Calculated properties

Formula	Case	Method	Remark	Initial-state Bader charge of F (no core hole) [e]
aminated monoclinic HfO2(001), with 3.8 bridging NH2 and 3.8 bridging OH per nm²	F atom (bonded to N of the surface) of reacted F2 (split into F (on N) and F (on Hf)), coverage 0.95 per nm²	r2SCAN on r2SCAN+rVV10 geometries	the surface is metastable, as it has a lower form; other products may be lower	-0.37